DFT results

[r2SCAN] V_O–F complex near the a-Al2O3/β-Ga2O3(-201) interface, 1.4 Å into the amorphous Al2O3 from interface 1 (remark: one site in one model; not checked against measurements): binding energy (positive if bound) relative to interstitial F 5.2 Å into the amorphous Al2O3 (Fermi level at the CBM of β-Ga2O3) = 3.71 eV